Computed values

trigonal AlCuRu (space group #164)
functional: SevenNet-0 (machine-learned potential)
VRH shear modulus G: 41.70 GPa
VRH Young's modulus: 115.7 GPa
elastic stiffness constant C$_{11}$: 266.7 GPa
elastic stiffness constant C$_{12}$: 164.4 GPa
elastic stiffness constant C$_{13}$: 107.7 GPa
elastic stiffness constant C$_{33}$: 250.1 GPa

tetragonal GaInNa$_2$S$_4$ (space group #121)
functional: PET-MAD-S 1.6 (machine-learned potential)
VRH shear modulus G: 9.58 GPa
VRH Young's modulus: 26.74 GPa
elastic stiffness constant C$_{11}$: 51.23 GPa
elastic stiffness constant C$_{12}$: 45.95 GPa
elastic stiffness constant C$_{13}$: 30.23 GPa
elastic stiffness constant C$_{33}$: 70.21 GPa

hexagonal GeIrTi (space group #194)
functional: PET-OMAD-S (machine-learned potential)
VRH shear modulus G: 39.19 GPa
VRH Young's modulus: 110.1 GPa
elastic stiffness constant C$_{11}$: 319.0 GPa
elastic stiffness constant C$_{12}$: 195.2 GPa
elastic stiffness constant C$_{13}$: 121.6 GPa
elastic stiffness constant C$_{33}$: 252.2 GPa

tetragonal Ge$_2$Nb$_2$Y (space group #139)
functional: PET-OMat-S (machine-learned potential)
VRH shear modulus G: 38.19 GPa
VRH Young's modulus: 103.7 GPa
elastic stiffness constant C$_{11}$: 139.7 GPa
elastic stiffness constant C$_{12}$: 132.5 GPa
elastic stiffness constant C$_{13}$: 79.85 GPa
elastic stiffness constant C$_{33}$: 237.9 GPa

triclinic Br$_3$CdCl$_3$PRb (space group #1)
functional: PET-OMAD-S (machine-learned potential)
VRH shear modulus G: 3.04 GPa
VRH Young's modulus: 7.66 GPa
Poisson's ratio (Hill): 0.258
isotropic aggregate V$_P$: 1.703 km s⁻¹
polycrystalline shear wave velocity: 0.973 km s⁻¹
Debye temperature from elastic wave velocities: 100.3 K

La3HF2Cl6 (space group Cm)
functional: SevenNet-l3i5+D3(BJ) (machine-learned potential)
VRH shear modulus G: 15.19 GPa
VRH Young's modulus: 39.25 GPa
maximum zone-centre phonon frequency ω$_{max}$ of the modelled cell: 1251 cm^-1
energy of mixing ΔE$_{mix}$ (reference states: LaHCl$_2$ and LaFCl$_2$, both in space group R3m): -0.999 meV/atom
Poisson's ratio (Hill): 0.292

KAgSbCl6 (space group C2)
functional: PET-MAD-S 1.6 (machine-learned potential)
VRH shear modulus G: 4.45 GPa
VRH Young's modulus: 12.18 GPa
Poisson's ratio (Hill): 0.369
isotropic aggregate V$_P$: 2.711 km s⁻¹
polycrystalline shear wave velocity: 1.234 km s⁻¹
Debye temperature from elastic wave velocities: 132.7 K

trigonal Lu$_3$N$_4$Zr$_2$ (space group #164)
functional: PET-OMAD-S (machine-learned potential)
VRH shear modulus G: 108.9 GPa
VRH Young's modulus: 271.2 GPa
elastic stiffness constant C$_{11}$: 343.4 GPa
elastic stiffness constant C$_{12}$: 101.0 GPa
elastic stiffness constant C$_{13}$: 95.15 GPa
elastic stiffness constant C$_{33}$: 330.2 GPa

rhombohedral CaLaS$_2$ (space group #166)
functional: PET-OMat-S (machine-learned potential)
VRH shear modulus G: 38.66 GPa
VRH Young's modulus: 96.93 GPa
elastic stiffness constant C$_{11}$: 115.4 GPa
elastic stiffness constant C$_{12}$: 35.03 GPa
elastic stiffness constant C$_{13}$: 47.62 GPa
elastic stiffness constant C$_{33}$: 98.92 GPa

rhombohedral Al$_7$As$_3$P$_2$Sb$_2$ (space group #160)
functional: PET-MAD-S 1.6 (machine-learned potential)
VRH shear modulus G: 36.99 GPa
VRH Young's modulus: 93.20 GPa
elastic stiffness constant C$_{11}$: 117.5 GPa
elastic stiffness constant C$_{12}$: 40.26 GPa
elastic stiffness constant C$_{13}$: 32.67 GPa
elastic stiffness constant C$_{33}$: 135.9 GPa

tetragonal CdF$_2$Se$_2$Sr$_2$ (space group #115)
functional: LDA
VRH shear modulus G: 30.06 GPa
VRH Young's modulus: 77.69 GPa
elastic stiffness constant C$_{11}$: 117.7 GPa
elastic stiffness constant C$_{12}$: 29.84 GPa
elastic stiffness constant C$_{13}$: 46.69 GPa

InGaAl4N5As (space group Cm)
functional: PET-OMat-S (machine-learned potential)
VRH shear modulus G: 69.24 GPa
VRH Young's modulus: 177.4 GPa
maximum zone-centre phonon frequency ω$_{max}$ of the modelled cell: 740.5 cm^-1
energy of mixing ΔE$_{mix}$ (reference states: Ga$_2$Al$_4$N$_5$As and In$_2$Al$_4$N$_5$As, both in space group Cm): -14.11 meV/atom
Poisson's ratio (Hill): 0.281
isotropic aggregate V$_P$: 7.047 km s⁻¹

orthorhombic Hg$_6$STe$_5$ (space group #21)
functional: PBEsol
VRH shear modulus G: 13.82 GPa
VRH Young's modulus: 37.53 GPa
Poisson's ratio (Hill): 0.358
isotropic aggregate V$_P$: 2.812 km s⁻¹
polycrystalline shear wave velocity: 1.322 km s⁻¹
Debye temperature from elastic wave velocities: 138.4 K

Mg6LaZr (space group P4/mmm)
functional: PET-OMat-S (machine-learned potential)
VRH shear modulus G: 25.87 GPa
VRH Young's modulus: 64.24 GPa
elastic stiffness constant C$_{11}$: 89.09 GPa
elastic stiffness constant C$_{12}$: 6.00 GPa
elastic stiffness constant C$_{13}$: 30.81 GPa
elastic stiffness constant C$_{33}$: 59.69 GPa

monoclinic GeLa$_3$PTe$_2$Y (space group #6)
functional: PET-OMat-S (machine-learned potential)
VRH shear modulus G: 33.30 GPa
VRH Young's modulus: 84.00 GPa
maximum zone-centre phonon frequency ω$_{max}$ of the modelled cell: 243.1 cm^-1
energy of mixing ΔE$_{mix}$ (reference states: La$_4$GePTe$_2$ and Y$_4$GePTe$_2$, both in space group P2/m): 15.42 meV/atom
Poisson's ratio (Hill): 0.261
isotropic aggregate V$_P$: 4.183 km s⁻¹

orthorhombic AlNb$_6$W (space group #65)
functional: PET-MAD-S 1.6 (machine-learned potential)
VRH shear modulus G: 53.74 GPa
VRH Young's modulus: 143.3 GPa
Poisson's ratio (Hill): 0.333
isotropic aggregate V$_P$: 4.865 km s⁻¹
polycrystalline shear wave velocity: 2.436 km s⁻¹
Debye temperature from elastic wave velocities: 312.7 K

triclinic Cu$_2$SSe$_5$Sn$_2$Y$_2$ (space group #1)
functional: SevenNet-l3i5 (machine-learned potential)
VRH shear modulus G: 16.35 GPa
VRH Young's modulus: 42.05 GPa
maximum zone-centre phonon frequency ω$_{max}$ of the modelled cell: 251.2 cm^-1
energy of mixing ΔE$_{mix}$ (reference states: YCuSnS$_3$ and YCuSnSe$_3$, both in space group Ama2): -1.664 meV/atom
Poisson's ratio (Hill): 0.285
isotropic aggregate V$_P$: 3.143 km s⁻¹

cubic AgCu$_2$Ta (space group #225)
functional: PET-MAD-S 1.6 (machine-learned potential)
VRH shear modulus G: 65.08 GPa
VRH Young's modulus: 172.1 GPa
elastic stiffness constant C$_{11}$: 276.4 GPa
elastic stiffness constant C$_{12}$: 67.53 GPa
elastic stiffness constant C$_{13}$: 140.5 GPa
elastic stiffness constant C$_{33}$: 203.9 GPa

Ge3Sn3S2Se4 (space group P-3m1)
functional: PET-OMAD-S (machine-learned potential)
VRH shear modulus G: 29.23 GPa
VRH Young's modulus: 75.13 GPa
elastic stiffness constant C$_{11}$: 90.75 GPa
elastic stiffness constant C$_{12}$: 30.30 GPa
elastic stiffness constant C$_{13}$: 49.63 GPa
elastic stiffness constant C$_{33}$: 86.77 GPa

monoclinic AlGaSe$_3$ (space group #9)
functional: PET-OMAD-S (machine-learned potential)
VRH shear modulus G: 22.18 GPa
VRH Young's modulus: 53.69 GPa
maximum zone-centre phonon frequency ω$_{max}$ of the modelled cell: 400.7 cm^-1
Poisson's ratio (Hill): 0.210
isotropic aggregate V$_P$: 3.657 km s⁻¹
polycrystalline shear wave velocity: 2.215 km s⁻¹

rhombohedral In$_3$Sc$_3$Se$_8$Zr (space group #166)
functional: PBEsol
VRH shear modulus G: 27.61 GPa
VRH Young's modulus: 67.03 GPa
elastic stiffness constant C$_{11}$: 83.43 GPa
elastic stiffness constant C$_{12}$: 20.17 GPa
elastic stiffness constant C$_{13}$: 19.52 GPa
elastic stiffness constant C$_{33}$: 67.85 GPa

orthorhombic PdSiZr (space group #62)
functional: r2SCAN
VRH shear modulus G: 97.95 GPa
VRH Young's modulus: 246.9 GPa
Poisson's ratio (Hill): 0.260
isotropic aggregate V$_P$: 6.305 km s⁻¹
polycrystalline shear wave velocity: 3.589 km s⁻¹
Debye temperature from elastic wave velocities: 467.2 K

monoclinic CuHg$_2$InTe$_4$ (space group #8)
functional: PBEsol
VRH shear modulus G: 16.13 GPa
VRH Young's modulus: 43.14 GPa
Poisson's ratio (Hill): 0.337
isotropic aggregate V$_P$: 3.041 km s⁻¹
polycrystalline shear wave velocity: 1.508 km s⁻¹
Debye temperature from elastic wave velocities: 158.9 K

Cd5S2Se2Te (space group R3m)
functional: PET-OMat-S (machine-learned potential)
VRH shear modulus G: 24.86 GPa
VRH Young's modulus: 65.49 GPa
elastic stiffness constant C$_{11}$: 90.30 GPa
elastic stiffness constant C$_{12}$: 44.51 GPa
elastic stiffness constant C$_{13}$: 43.36 GPa
elastic stiffness constant C$_{33}$: 94.85 GPa